bare Ir(111), band of the rock of CH3 bonded to C (mixed with the twist of CH2 bonded to C and Ir; the highest in wavenumber of 3 such; 2 modes per cell) at the reacting site after the step ZnEt* → Zn* + Et* (earlier: ZnEt2 dissociates at its bond to Et), 1.0 nm² cell / r2SCAN+rVV10 (remark: noisy force constants; the product may have lower forms) / assigned motion's contribution to the vibrational band 44 %
low-cristobalite SiO2(101) (single-silanol coverage: 4.9 nm⁻²), band of the Hf-O stretch of O bonded to C and Hf (mixed with the O-C stretch of CH3 bonded to O; 2 modes per cell) at the reacting site before the step O-Hf(OMe)3* + H2S → O-Hf(OMe)2(SH)* + MeOH (earlier: Hf(OMe)4 monomer binds at O-H and loses OMe as MeOH), cell area 1.6 nm² / r2SCAN+rVV10 (remark: less sure, as it couples to atoms that were held) / assigned motion's contribution to the vibrational band 78 %